Computed values

Pt on C's site in 3C-SiC (F-43m) (charge +1, 1 unpaired electron) was studied in HSE06 (partly with r2SCAN force constants) + T-matrix (remark: not checked against measurements; the defect's scattering is probably a little low; a charged defect's resonance can depend on the cell's size; leaves out scattering by the defect's spin or reorientation; from a small supercell, whose images affect the defect strongly), where its lowest resonant phonon-scattering frequency, sharp or broad, from the scattering phase shifts equals 2.6 THz.